DFT results

isolated neutral Li–Li diatomic system, lowest-lying state found, measured from the free-atom dissociation limit | scalar-relativistic CCSD(T) (remark: not checked against measurements) | pair interaction energy at an interatomic distance of 0.25 Å: 203.0 eV | pair interaction energy at an interatomic distance of 0.3 Å: 147.5 eV | pair interaction energy at an interatomic distance of 0.35 Å: 109.5 eV | pair interaction energy at an interatomic distance of 0.4 Å: 82.25 eV | pair interaction energy at an interatomic distance of 0.45 Å: 62.34 eV | pair interaction energy at an interatomic distance of 0.5 Å: 47.64 eV
reaction Mo(C6H6)2* → Mo(cyclo[CCHCHCHCHCH])(C6H6)* + H* on Mo(110) precovered with 4.6 O per nm², slab cell with a surface area of 1.75 nm² | rev-vdW-DF2 (remark: this method missed its lab check on clean surfaces' barriers) | activation energy (E_a) relative to the adsorbed reactant state: 0.72 eV | transition-state destabilization relative to the clean surface, both energies referenced to the gas (positive = less stable): 0.21 eV
pre-reactive complex of the abstraction RhCl3 + H → RhCl2 + HCl in the gas phase, S = 1/2 | ωB97M-V//ωB97X-D3(BJ) (remark: not checked against measurements; a ground state's spin is unsure) | enthalpy minus the summed enthalpies of the isolated reactants, all at 298 K: -238.4 kJ mol⁻¹
non-crystalline Al2O3 with 7.2 surface OH groups per square nanometer, reaction C3H9OSi* + H* → C3H10OSi at a full inhibitor layer of chlorotrimethylsilane (bound by SiMe3Cl + H* → SiC3H9* + HCl; 2.7 per nm²), in-plane cell area 1.11 nm² | transition-state theory on ωB97M-V//r²SCAN+rVV10 (remark: r2SCAN+rVV10 missed its lab check on layers' densities and losses; one patch of a glass that a learned potential made; the slab has a lower form) | k_B T² d ln k_fwd/dT at 250 °C: 0.48 eV | log10 of the forward rate constant in s⁻¹ at 250 °C: 8.2 | base-10 logarithm of the reverse rate coefficient in s⁻¹ at 250 °C: 11.3 | Arrhenius activation energy of the gaseous product's desorption step, 250 °C: 1.01 eV | log10 of the rate coefficient for desorption of the gaseous product in s⁻¹ at 250 °C: 8.9
neutral Ne atom interacting with a neutral Ir atom in vacuum, lowest-lying state found, measured from the free-atom dissociation limit | scalar-relativistic CCSD(T) (remark: not checked against measurements; lacks spin-orbit coupling, which matters here) | pair interaction energy at an interatomic distance of 1.1 Å: 52.79 eV | pair interaction energy at an interatomic distance of 1.2 Å: 33.01 eV | pair interaction energy at an interatomic distance of 1.3 Å: 20.67 eV | pair interaction energy at an interatomic distance of 1.4 Å: 13.10 eV | pair interaction energy at an interatomic distance of 1.5 Å: 8.304 eV | pair interaction energy at an interatomic distance of 1.6 Å: 5.338 eV
oxidation of the In–P bond in the InP cluster model In(OH)2(H2O)-PH2 by H2O2 in aqueous solution, 3 additional explicit water molecules, 1 M etchant, stepwise oxidation | DLPNO-CCSD(T)/CBS//B3LYP-D4 plus ωB97M-V/SMD solvation (remark: this method missed its lab check; the change with temperature is unreliable; the metal has fewer neighbors than in many solids, so may react far more easily than its film; the metal may hold too few waters; ωB97M-V's barriers on metals are below measured ones) | log10(k_Eyring/s⁻¹) per bond at 80 °C with 1 mol/L etchant: -2.4
CHCHCHC adsorbed on Al/Sc-terminated Al3Sc(111) | rev-vdW-DF2 (remark: this method missed its lab check) | formation energy w.r.t. CH4(g) + H2(g): 4.29 eV
TiBr4* on TiSi2(131) (C54 phase, Si/Ti termination, cell with a < b < c) | detailed balance with unit sticking on optB88-vdW//rev-vdW-DF2 (remark: the same calculation in rev-vdW-DF2 missed its lab check on binding energies; some starts fell apart, so it may be short-lived) | log10 of the thermal desorption rate constant k_des in s⁻¹ at 200 °C: -19.2 | log10 of the thermal desorption rate constant k_des in s⁻¹ at 300 °C: -12.9 | log10 of the thermal desorption rate constant k_des in s⁻¹ at 400 °C: -8.4
non-crystalline HfO2 with 6.7 surface OH groups per square nanometer, reaction [C2H3O2]* + HfCp2Me2 → Me* + [C2H3O2]Hf(C5H5)2Me* (HfCp2Me2 = bis(cyclopentadienyl)dimethylhafnium) at a full inhibitor layer of acetic acid (bound by AcOH + OH* → C2H3O2* + H2O; 6.7 per nm²), less one molecule per cell,, cell footprint 1.19 nm², gas pressure set to 10 Pa | transition-state theory on optB88-vdW//r²SCAN+rVV10 (remark: not checked against measurements; an unconfirmed saddle; one patch of a glass that a learned potential made; with estimated vibrations) | common logarithm of the forward reaction rate coefficient (per second, from the adsorbed state) at 250 °C: -3.1
Si(100)-(2×1) with H-Si-Si-H surface dimers (one H per dimer atom), reaction [C4H9O3P]H* + MoO2Cl2 → [C4H9O3P]MoO2Cl* + HCl at a full inhibitor layer of butylphosphonic acid (bound by BuPO3H2 + H* → PC4H10O3* + H2; 5.1 per nm²), cell footprint 1.18 nm², gas pressure set to 10 Pa | transition-state theory on rev-vdW-DF2//r²SCAN+rVV10 (remark: not checked against measurements; a chelated product may be lower; from a constrained structure, not a true saddle; the products lie above the transition state; with estimated vibrations) | log₁₀ of the net reaction rate per surface site (s⁻¹) at 250 °C, side reactions ignored: -14.1 | log₁₀ of the net reaction rate per surface site (s⁻¹) at 400 °C, side reactions ignored: -10.6 | log₁₀ of the net reaction rate per surface site (s⁻¹) at 550 °C, side reactions ignored: -8.5
the reaction Cu(cod)* → Cu* + cod* on Cu(111), cod: 1,5-cyclooctadiene | optB88-vdW//rev-vdW-DF2 (remark: this method puts whole depositions too far uphill) | ΔE of reaction with adsorbates at infinite separation: 0.76 eV
gas-phase electron-impact dissociative ionization POCl + e⁻ → O⁺ + PCl + 2e⁻ | PBE0-D3(BJ)//ωB97X-D3(BJ) (remark: not checked against measurements) | thermochemical threshold at 0 K: 20.10 eV